{"compound": "amorphous SiO2 surface with 1.4 free OH/nm²", "system": "etch step (*O)3SiF + HCl(g) → (*O)2SiClF + *OH (HCl breaking the Si-O back bond), Si site, starting coordination 1 F (1.58 Å) + 3 O (1.62, 1.64, 1.66 Å), rupture of the 1.66 Å bond, lateral cell area 1.45 nm²", "method": "HSE06-D3(BJ)//r2SCAN+rVV10", "remark": "r2SCAN+rVV10 missed its lab check on barriers; one patch of a glass that a learned potential made; one site of one small amorphous model; the surface is metastable, as it has a lower form", "activation energy from the adsorbed state [eV]": 0.88, "ETS (relative to separated reactants) [eV]": 0.55, "backward activation energy Ea,b [eV]": 1.77}
{"compound": "Ge(100)-(2×1):H with one H per dimer atom", "system": "reaction Ge-H* + SiMe3(NMe2) → Ge-NMe2* + SiHMe3 (SiMe3(NMe2) = (dimethylamino)trimethylsilane), 1.28 nm² of surface per supercell", "method": "rev-vdW-DF2//r2SCAN+rVV10", "remark": "r2SCAN+rVV10 missed its lab check on barriers", "activation barrier from the adsorbed state [eV]": 1.48, "apparent activation energy relative to the separated reactants [eV]": 1.04}
{"compound": "Si(111) with one H bonded to every outermost Si atom", "system": "etch step (*Si)Ge(OH)3 + HF(g) + H2O(g) → *SiH + GeF(OH)3(g) + H2O(g) (HF breaking the last Ge-Si back bond, with H2O as the proton's relay), periodic surface cell, 1.15 nm² in area", "method": "HSE06-D3(BJ)//r2SCAN+rVV10", "remark": "r2SCAN+rVV10 missed its lab check on barriers", "activation energy from the adsorbed state [eV]": 2.57, "ETS relative to the separated reactants [eV]": 1.46, "Ea,rev (from the adsorbed products) [eV]": 2.07}
{"compound": "hydrogen-passivated silicon (110) surface outside the reaction site", "system": "reaction SiH2Cl2(g) → SiHCl2* + H* (dissociative adsorption) at two bonded surface atoms (bare Ge and bare Ge), slab model with a 1.25 nm² lateral cell", "method": "RPBE//r2SCAN+rVV10", "remark": "r2SCAN+rVV10 missed its lab check on barriers", "activation energy from the adsorbed state [eV]": 0.77, "TS energy vs. separated reactants [eV]": 1.03, "ΔE‡_rev [eV]": 1.85, "overall energy barrier (largest rise from any state to a later one) [eV]": 1.03}
{"compound": "AlN (10-10) surface, no adsorbates", "system": "etch step (*Cl)2(*N)AlCl → the surface without it + AlCl3(g) (AlCl3 leaving; once the site has reacted with 3 Cl2), periodic surface cell, 0.93 nm² in area", "method": "HSE06-D3(BJ)//r2SCAN+rVV10", "remark": "not checked against measurements; no saddle was found", "activation energy [eV]": 2.76}
{"compound": "bare copper(111)", "system": "reaction AlMe2(OiPr) → AlMe(OiPr)* + Me* (AlMe2(OiPr) = isopropoxodimethylaluminium), 0.88 nm² of surface per supercell", "method": "optB88-vdW//r2SCAN+rVV10", "remark": "r2SCAN+rVV10 missed its lab check on barriers", "activation barrier from the adsorbed state [eV]": 0.50, "apparent activation energy relative to the separated reactants [eV]": -0.79}
{"compound": "adsorbate-free Ir(111)", "system": "etch step HF(g) → F (on 1 Ir) + H (on 1 Ir) (HF breaking its H-F bond), periodic surface cell, 1.02 nm² in area", "method": "rev-vdW-DF2//r2SCAN+rVV10", "remark": "not checked against measurements", "activation energy from the adsorbed state [eV]": 0.54, "ETS relative to the separated reactants [eV]": 0.41, "activation barrier in the reverse direction [eV]": 0.53, "overall barrier (largest rise from any state to a later one) [eV]": 0.54}
{"compound": "bare β-Si3N4(0001)", "system": "etch step HCl(g) → Cl (on 1 Si) + H (on 1 N) (HCl splitting its H-Cl bond, starting over Si and N), 1.50 nm² cell", "method": "r2SCAN+rVV10", "remark": "not checked against measurements; no saddle was found; the barrier from the intact adsorbed state is unknown; the surface is metastable, as it has a lower form", "activation energy barrier with the start of the path taken as zero [eV]": 0.00}